1. gas-phase reaction Co(MeCp)(C2H4)2 → Co(MeCp)(C2H4) + C2H4: ωB97M(2)//PBE0-D3(BJ) (remark: this method missed its lab check; far from the other functionals) bond dissociation enthalpy at 298 K 237.9 kJ/mol
2. gas-phase reaction ScCp2(OEt) → ScCp2 + OEt: PBE0-D3(BJ) (remark: not checked against measurements) bond dissociation enthalpy at 298 K 415.8 kJ/mol, reaction entropy at 298 K and 1 bar 197 J/(mol K)
3. the gas-phase reaction ZrF3Cl → ZrF2Cl + F: r2SCAN-D4//PBE0-D3(BJ) (remark: not checked against measurements) bond dissociation enthalpy at 298 K 645.0 kJ/mol
4. the gas-phase reaction SnH2Br2 → SnHBr2 + H: r2SCAN-D4//PBE0-D3(BJ) bond dissociation enthalpy at 298 K 279.4 kJ/mol
5. gas-phase reaction Pt(EtCp)2 → Pt(EtCp) + EtCp: PBE0-D3(BJ) (remark: not checked against measurements) bond dissociation enthalpy at 298 K 321.5 kJ/mol, reaction entropy at 298 K and 1 bar 224 J/(mol K)
6. gas-phase reaction HfF2(OH)2 → HfF(OH)2 + F: CCSD(T)//PBE0-D3(BJ) (remark: not checked against measurements) bond dissociation enthalpy at 298 K 671.9 kJ/mol
7. the gas-phase reaction Si(SiMe3)F3 → SiF3 + SiMe3: CCSD(T)//PBE0-D3(BJ) bond dissociation enthalpy at 298 K 362.2 kJ/mol
8. gas-phase reaction TiEt(OMe)3 → TiEt(OMe)2 + OMe: CCSD(T)//PBE0-D3(BJ) (remark: not checked against measurements) bond dissociation enthalpy at 298 K 441.4 kJ/mol